At the GGA-PBEsol level, CuO4Zn3 in No. 221 shows an E_form of -1.16 eV atom⁻¹.
According to GGA-PBEsol, GaPd3 in No. 194 has an E_form of -0.47 eV atom⁻¹.
According to HSE, ordered Ta0.5Nb0.5NiSi in No. 31 has an E_form of -0.78 eV atom⁻¹.
According to SevenNet-l3i5 (machine-learned potential), O2Sn in No. 227 has an E_form of -1.45 eV atom⁻¹. Experiment gives O2Sn (rutile, P42/mnm) a formation enthalpy of -138.8 kcal/mol.
At the r²SCAN+D3(BJ) level, ordered SnS0.5Se1.5 in No. 31 shows an E_form of -0.47 eV atom⁻¹.
At the r²SCAN level, C3MoNTi3 in No. 160 shows an E_form of -1.05 eV atom⁻¹.
According to GGA-PBEsol, GdInPd6Y in No. 156 has an E_form of -0.71 eV atom⁻¹.
According to r²SCAN, Al4CoNiRu2 in No. 139 has an E_form of -0.67 eV atom⁻¹.
According to r²SCAN+D4, LaLuO3 in No. 12 has an E_form of -3.75 eV atom⁻¹.
According to GGA-PBEsol, InPbPd in No. 46 has an E_form of -0.31 eV atom⁻¹.
According to mBEEF, In2GaAsSb2 in I-4m2 (remark: doubtful: it includes the strain energy of another functional's geometry) has an E_form of -0.22 eV atom⁻¹.
At the OFR2 level, ordered Hg0.4Zn0.6Se0.4S0.4Te0.2 in No. 6 (remark: doubtful: it includes the strain energy of another functional's geometry) shows an E_form of -0.47 eV atom⁻¹.